First-principles data

A pair made of an oxygen vacancy and zinc replacing aluminum in corundum (aluminium oxide) (charge 0, spin 1/2, about C1 symmetry, nucleus: Al with 5 O at 1.80 to 1.96 Å, 3.33 Å from the atom with the most spin) was studied in HSE06 (remark: the isotropic part lacks core polarization), where its smallest-magnitude principal component of A(²⁷Al) equals 24.9 MHz, its aluminum-27 A-tensor principal value ranked second by magnitude equals 25.0 MHz and its ²⁷Al principal hyperfine constant Aii (largest in magnitude) equals 42.9 MHz. Within HSE06, a pair made of zirconium replacing aluminum and sulfur replacing nitrogen in wurtzite aluminum nitride (charge -1, spin 1/2, about C1 symmetry, nucleus: Al with 4 N at 1.83 to 1.91 Å, 3.12 Å from the atom with the most spin) (remark: the ground state is unsure; the isotropic part lacks core polarization) is found to have a smallest-magnitude principal component of A(²⁷Al) of 8.00 MHz, an aluminum-27 A-tensor principal value ranked second by magnitude of 8.66 MHz and a ²⁷Al principal hyperfine constant Aii (largest in magnitude) of 11.4 MHz.